DFT results

1. AuCCrSc₂ (P4/mmm): r2SCAN meta-GGA average volume of scandium atoms by Bader partitioning 10.6 Å3, average volume of chromium atoms by Bader partitioning 13.7 Å3, average volume of gold atoms by Bader partitioning 31.4 Å3, average volume of carbon atoms by Bader partitioning 14.4 Å3
2. F₆FeSr (R3̄m): r²SCAN+U average volume of strontium atoms by Bader partitioning 16.2 Å3, average volume of iron atoms by Bader partitioning 6.4 Å3, average volume of fluorine atoms by Bader partitioning 13.0 Å3
3. Al₄Cu₃GaSr₂ (P4̄m2): r2SCAN meta-GGA average volume of strontium atoms by Bader partitioning 18.5 Å3, average volume of copper atoms by Bader partitioning 24.8 Å3, average volume of gallium atoms by Bader partitioning 25.7 Å3, average volume of aluminum atoms by Bader partitioning 14.5 Å3
4. Li₃Mg₂O₆Ru (C2/m): r2SCAN meta-GGA average volume of lithium atoms by Bader partitioning 3.0 Å3, average volume of magnesium atoms by Bader partitioning 4.4 Å3, average volume of ruthenium atoms by Bader partitioning 9.6 Å3, average volume of oxygen atoms by Bader partitioning 13.7 Å3
5. La₂N₅PTh (I4/mcm): r2SCAN meta-GGA average volume of lanthanum atoms by Bader partitioning 17.2 Å3, average volume of thorium atoms by Bader partitioning 19.2 Å3, average volume of phosphorus atoms by Bader partitioning 3.5 Å3, average volume of nitrogen atoms by Bader partitioning 13.8 Å3
6. La2Zn3Sn6 (Cmcm): r2SCAN meta-GGA average volume of lanthanum atoms by Bader partitioning 24.0 Å3, average volume of zinc atoms by Bader partitioning 18.0 Å3, average volume of tin atoms by Bader partitioning 29.0 Å3
7. In₅Sc₆Zr (Immm): r2SCAN meta-GGA average volume of scandium atoms by Bader partitioning 13.9 Å3, average volume of zirconium atoms by Bader partitioning 26.7 Å3, average volume of indium atoms by Bader partitioning 32.4 Å3
8. HfMnO₆Sn (P4₂nm): r²SCAN+U average volume of manganese atoms by Bader partitioning 6.8 Å3, average volume of hafnium atoms by Bader partitioning 9.9 Å3, average volume of tin atoms by Bader partitioning 9.9 Å3, average volume of oxygen atoms by Bader partitioning 12.5 Å3
9. CsAuBr2Cl6 (P1): r²SCAN+rVV10 average volume of cesium atoms by Bader partitioning 38.0 Å3, average volume of gold atoms by Bader partitioning 19.8 Å3, average volume of bromine atoms by Bader partitioning 33.5 Å3, average volume of chlorine atoms by Bader partitioning 29.7 Å3
10. AlFeRuV (F4̄3m): r2SCAN meta-GGA average volume of vanadium atoms by Bader partitioning 9.1 Å3, average volume of iron atoms by Bader partitioning 14.4 Å3, average volume of ruthenium atoms by Bader partitioning 20.9 Å3, average volume of aluminum atoms by Bader partitioning 5.1 Å3
11. H₁₄N₄O₈S₂ (P1̄): r²SCAN+rVV10 average volume of nitrogen atoms by Bader partitioning 13.2 Å3, average volume of hydrogen atoms by Bader partitioning 2.2 Å3, average volume of sulfur atoms by Bader partitioning 3.6 Å3, average volume of oxygen atoms by Bader partitioning 16.2 Å3
12. Ba8Pd3Pt (R-3m): r²SCAN+rVV10 average volume of barium atoms by Bader partitioning 45.2 Å3, average volume of palladium atoms by Bader partitioning 43.0 Å3, average volume of platinum atoms by Bader partitioning 43.7 Å3